Compound	Case	Method	Remark	Result
α-cristobalite SiO2(101) with 4.9 single silanols per nm²	etch step (*O)TiF3 + HF(g) + H2O(g) → *OH + H2O(g) + TiF4(g) (HF breaking the last Ti-O back bond, with H2O as the proton's relay; once the site has reacted with 2 HF; Ti in place of the reacting Si atom; the site also has a dative bond to *OH), 1.63 nm² cell	RPBE//r2SCAN+rVV10	not checked against measurements	E_coads (both molecules before reaction, negative when bound) -0.82 eV
β-Si3N4(0001) with a mixed termination of 6.0 OH nm⁻² and 6.0 NH nm⁻²	etch step (*N)Si(OH)3 + H2O(g) + H2O(g) → *NH + H2O(g) + Si(OH)4(g) (H2O breaking the last Si-N back bond, with a second H2O as the proton's relay; once the site has reacted with 2 H2O), computational cell spanning 1.50 nm² in the surface plane	HSE06-D3(BJ)//r2SCAN+rVV10	not checked against measurements; the reference surface relaxed to a lower form; the surface is metastable, as it has a lower form	E_coads (both molecules before reaction, negative when bound) -1.12 eV; relative energy of the separated products (separated reactants = 0) 0.04 eV; relative energy of the adsorbed product state (separated reactants = 0) -1.46 eV; energy required to desorb both gaseous products 1.50 eV